crystal; system; theory; result
gas-phase protonolysis Ir(hfac)(CO)2 + N2H4 → Ir(NH2NH)(CO)2 + Hhfac; Hhfac: hexafluoroacetylacetone (enol), hfac: hexafluoroacetylacetonate; ωB97X-D3(BJ); "newly formed Ir–N bond distance in product 1 2.03 Å; Mayer bond index for the Ir-N bond formed in the first product 1.27; Hirshfeld charge of Ir in the first product 0.01 e; interatomic distance R(H-O) of the newly created bond in the second product 0.99 Å; H–O Mayer bond order in the second product (new bond) 0.88"
reactant complex of the gas-phase protolysis Ir(Me-amd)(CO)2 + HCOOH → Ir(HCOO)(CO)2 + HMe-amd; "singlet; HMe-amd: N,N'-dimethylacetamidine, Me-amd: N,N'-dimethylacetamidinate"; ωB97X-D3(BJ); "Ir–N distance (bond broken in the reaction) 2.07 Å; Mayer bond order (MBO) of the Ir–N bond cleaved during the reaction 1.07; H–O distance (bond broken in the reaction) 1.00 Å; Mayer bond order (MBO) of the H–O bond cleaved during the reaction 0.80; Ir–O distance (bond formed in the reaction) 3.27 Å; Mayer bond order of the new Ir–O bond made by the reaction 0.00"